Calculated properties

Within DFT-r2SCAN, ZnNa2O2 in P2_1/c is found to have a one-dimensional r.m.s. amplitude of vibration of sodium atoms at 298 K of 0.115 Å, a one-dimensional r.m.s. amplitude of vibration of zinc atoms at 298 K of 0.091 Å and a one-dimensional r.m.s. amplitude of vibration of oxygen atoms at 298 K of 0.099 Å. Within r²SCAN+U, CrPdSbO6 in P4_2nm is found to have a one-dimensional r.m.s. amplitude of vibration of palladium atoms at 298 K of 0.046 Å, a one-dimensional r.m.s. amplitude of vibration of chromium atoms at 298 K of 0.053 Å, a one-dimensional r.m.s. amplitude of vibration of antimony atoms at 298 K of 0.049 Å and a one-dimensional r.m.s. amplitude of vibration of oxygen atoms at 298 K of 0.075 Å. ScAsO4 in Cmcm was studied in DFT-r2SCAN, where its one-dimensional r.m.s. amplitude of vibration of scandium atoms at 298 K equals 0.078 Å, its one-dimensional r.m.s. amplitude of vibration of arsenic atoms at 298 K equals 0.069 Å and its one-dimensional r.m.s. amplitude of vibration of oxygen atoms at 298 K equals 0.089 Å. CuAu-type InCuS2 was studied in DFT-r2SCAN, where its one-dimensional r.m.s. amplitude of vibration of copper atoms at 298 K equals 0.133 Å, its one-dimensional r.m.s. amplitude of vibration of indium atoms at 298 K equals 0.103 Å and its one-dimensional r.m.s. amplitude of vibration of sulfur atoms at 298 K equals 0.100 Å. Within DFT-r2SCAN, Dy3CuGeS7 in P63 is found to have a one-dimensional r.m.s. amplitude of vibration of dysprosium atoms at 298 K of 0.089 Å, a one-dimensional r.m.s. amplitude of vibration of copper atoms at 298 K of 0.109 Å, a one-dimensional r.m.s. amplitude of vibration of germanium atoms at 298 K of 0.081 Å and a one-dimensional r.m.s. amplitude of vibration of sulfur atoms at 298 K of 0.088 Å. Within DFT-r2SCAN, Sn2PtFeTa2 in I-42d is found to have a one-dimensional r.m.s. amplitude of vibration of tantalum atoms at 298 K of 0.058 Å, a one-dimensional r.m.s. amplitude of vibration of iron atoms at 298 K of 0.060 Å, a one-dimensional r.m.s. amplitude of vibration of platinum atoms at 298 K of 0.058 Å and a one-dimensional r.m.s. amplitude of vibration of tin atoms at 298 K of 0.062 Å. Within DFT-r2SCAN, GaRh5Mg2B2 in P4/mbm is found to have a one-dimensional r.m.s. amplitude of vibration of magnesium atoms at 298 K of 0.085 Å, a one-dimensional r.m.s. amplitude of vibration of rhodium atoms at 298 K of 0.062 Å, a one-dimensional r.m.s. amplitude of vibration of gallium atoms at 298 K of 0.064 Å and a one-dimensional r.m.s. amplitude of vibration of boron atoms at 298 K of 0.074 Å. Within DFT-r2SCAN, γ-AlNaO2 is found to have a one-dimensional r.m.s. amplitude of vibration of sodium atoms at 298 K of 0.127 Å, a one-dimensional r.m.s. amplitude of vibration of aluminum atoms at 298 K of 0.073 Å and a one-dimensional r.m.s. amplitude of vibration of oxygen atoms at 298 K of 0.097 Å.